Simulation summary

ωB97X-D3(BJ) gives the prereaction complex for the ligand exchange MoBr₄(g) + SiH₃N(CH₃)₂(g) → Mo(N(CH₃)₂)Br₃(g) + SiH₃Br(g) (triplet spin state) a r_Si–Br (bond formed during the reaction) of 3.31 angstrom and a Si-Br Mayer bond order (bond formed by the reaction) of 0.05.